Computed values

LaBiO2Se (P21/m), -1.5% uniaxial strain along [001]
functional: DFT (r2SCAN)
V/N: 21.1 Å³ per atom

triclinic SnHfSiGeO$_{7}$ (P1), -1.2% uniaxial strain along [001]
functional: DFT (PBEsol)
strain-induced change in total energy: 0.552 meV per atom
uniaxial normal stress (compression negative): -1.120 GPa